DFT results

Calculations on a free-standing (100) film of 2 cation layers cut from polar orthorhombic (Pca21) HfO2 (polar axis c, bare) with LDA on r2SCAN+rVV10 geometries (remark: not checked against measurements) yield an energy of the crystal that it was cut from relative to the bulk monoclinic (P21/c) phase of 48.6 meV per cation.
Calculations on a substrate-free Hf0.5Zr0.5O2 film 2 cation layers thick, cut parallel to the (101) plane of the tetragonal P42/nmc crystal (indexed on a 3.6 × 3.6 × 5.2 Å cell, Hf and Zr in alternate planes, in-plane lattice relaxed, with areas as cut, bare) with one-shot HSE06 on r2SCAN+rVV10 orbitals and geometries (remark: not checked against measurements) yield an energy of the crystal that it was cut from relative to the bulk monoclinic (P21/c) phase of 125.9 meV per cation.
Calculations on a free-standing (101) film of 16 cation layers cut from polar orthorhombic (Pca21) ZrO2 (polar axis c, bare, faces named by its polarization as cut) with r2SCAN+rVV10 (remark: not checked against measurements) yield an energy of the crystal that it was cut from relative to the bulk monoclinic (P21/c) phase of 34.8 meV per cation.